compound & symmetry & case & functional & remark & result \\
\hline
NaLaTi2O6 & R3 & - & HSE12s & doubtful & calculated band gap 3.97 eV \\
AlCuNiHf & Imm2 & - & DFT-LDA & - & density of states within about 0.4 eV of the Fermi level 0.460 states/eV per atom \\
stannite-type HgCu$_{2}$GeTe$_{4}$ & - & - & r2SCAN meta-GGA & - & lowest optical phonon at the zone centre (negative if imaginary) 36.30 cm⁻¹; mean lattice thermal conductivity at 300 K 2.701 W/(m K); lattice thermal conductivity across the c axis at 300 K 2.921 W/(m K); lattice thermal conductivity along the c axis at 300 K 2.262 W/(m K); mean lattice thermal conductivity at 300 K with a single isotope of each element 2.730 W/(m K) \\
NiPd$_{2}$Ta & P4/mmm & ε$_{biax}$ = -3.6% in the (001) plane, all other strains zero & vdW-DF2 & - & density of states within about 0.2 eV of the Fermi level 1.760 states/eV per atom; mean Fermi velocity 1.656 10⁵ m/s; spin polarisation near the Fermi level 16.71 %; largest spin moment on one atom 0.211 μB; energy relative to the unstrained cell 52.79 meV/atom; mean in-plane stress, positive in tension -16.29 GPa \\